Calculated properties

Ru2 Sn3 (#54) was studied in r²SCAN, where its ε2 at 0.5 eV excluding the intraband (Drude) term equals 0.15, its ε2 at 0.75 eV excluding the intraband (Drude) term equals 0.48, its ε2 at 1 eV excluding the intraband (Drude) term equals 4.5, its ε2 at 1.25 eV excluding the intraband (Drude) term equals 24, its ε2 at 1.5 eV excluding the intraband (Drude) term equals 27 and its ε2 at 2 eV excluding the intraband (Drude) term equals 21.